Computed values

DD-PBE0 on HSE06 geometries run on monoclinic zirconium oxide [P21/c, #14], Sr incorporated on the Zr sublattice complexed with Si incorporated on the Zr sublattice, charge -1, spin 1/2, about C1 symmetry, nucleus: Zr with 7 O at 2.07 to 2.28 Å, 2.17 Å from the atom with the most spin (remark: this charge is never the stable one; the isotropic part is numerically unsure by about 3 MHz; the isotropic part lacks core polarization) finished: isotropic hyperfine parameter a for zirconium-91 = 6.06 MHz
DD-PBE0 on HSE06 geometries run on ZrSiO4 [I41/amd], La on Zr's site next to La on Zr's site, charge +2, spin 2, about C2 symmetry, nucleus: Zr with 8 O at 2.05 to 2.30 Å, 2.11 Å from the atom with the most spin, mean of 2 alike (remark: the defect's images may have set the spin's place; the isotropic part is numerically unsure by about 3 MHz; the isotropic part lacks core polarization) finished: isotropic hyperfine parameter a for zirconium-91 = 3.26 MHz
r²SCAN on HSE06 geometries run on ordered Hf0.5Zr0.5O2 [Pc, #7], La incorporated on the Hf sublattice complexed with Al incorporated on the Zr sublattice, polar orthorhombic phase, Hf and Zr in alternate (001) planes, charge -1, spin 1/2, about C1 symmetry, nucleus: Zr with 7 O at 2.02 to 2.36 Å, 3.66 Å from the atom with the most spin (remark: this charge is never the stable one; the isotropic part is numerically unsure by about 3 MHz; the isotropic part lacks core polarization; in a test radical the isotropic part was over 25% off the all-electron value) finished: isotropic hyperfine parameter a for zirconium-91 = 2.33 MHz